Calculated properties

clean InN(10-10) surface, reaction GaCl3(g) → GaCl2* + Cl* (dissociative adsorption; GaCl2 goes to the In atom and Cl to the N atom) at two top atoms that face each other across a trough (bare In and bare N), in-plane supercell area 1.61 nm²
functional: RPBE//r2SCAN+rVV10
remark: not checked against measurements; a carrier lies partly on the slab's underside
E_ads of the unreacted molecule (negative = bound): -2.13 eV
reaction energy relative to the separated reactants: -0.21 eV